Computed values

Al(CH3CH(CH2)CH3)3* + Ti(CH3)Cl3* → Al(CH3CH(CH2)CH3)3Cl* + Ti(CH3)Cl2* on the Al-terminated γ-TiAl(110) surface by optB88-vdW//rev-vdW-DF2 (remark: the same calculation in rev-vdW-DF2 missed its lab check; the saddle is only one stage's, and another may be higher; DFT didn't follow the whole path) -> E_TS − E_IS, with the reactants adsorbed separately as the initial state 0.36 eV
the reaction CH3CH* → CH2CH* + H* on Si-terminated tetragonal WSi2(112) by r²SCAN+rVV10//rev-vdW-DF2 (remark: not checked against measurements; the surface itself rearranges) -> reaction energy with each species adsorbed separately -0.08 eV